Calculated properties

cubic titanium copper oxide Ti₃Cu₂O in P4₁32, (001) face, t_film = 5.0 Å | DFT (r2SCAN) | electronic density of states near the Fermi level (within about 0.2 eV): 0.919 states/eV per atom
trigonal HfSnS₂Te₂ in P3m1, neutral Sn vacancy (next to 6 S), 36-atom simulation cell | rVV10 | avg. 1NN radial relaxation around the defect (+ outward, − inward): -0.006 Å | largest atomic shift in the host crystal: 0.508 Å
Ba5Ca in Amm2, (010) surface, 6.4 Å film | hybrid DFT (HSE06) (remark: doubtful: it includes the strain energy of another functional's geometry) | surface formation energy: 0.32 J/m²
orthorhombic Co-Pt-Cu compound Co₂PtCu₅ in Cmmm, Zn atom occupying a Co lattice site (next to 2 Co and 10 Cu), on 1 of 8 sublattice sites | DFT (PBEsol) | electronic density of states near the Fermi level (within about 0.4 eV): 0.843 states/eV per atom | electron spin polarization in an energy window around E_F: -59.68 % | largest atomic spin magnetic moment: 1.641 μB
KAuBr3 in C2/m, (100) surface, 16.2 Å film | DFT (r2SCAN) | surface formation energy: 0.16 J/m²
tetragonal Nb-W compound NbW₇ in P4/mmm | BLYP | electronic density of states near the Fermi level (within about 0.4 eV): 0.436 states/eV per atom
tetragonal Ti-Ta-Ru-Co compound Ti₃Ta₂Ru₄Co in P4mm, (110) face, t_film = 4.3 Å | DFT (PBEsol) | electronic density of states near the Fermi level (within about 0.2 eV): 0.833 states/eV per atom
monoclinic InGaPSb in Cm, (010) face, t_film = 4.2 Å | DFT (r2SCAN) | electron affinity: 3.60 eV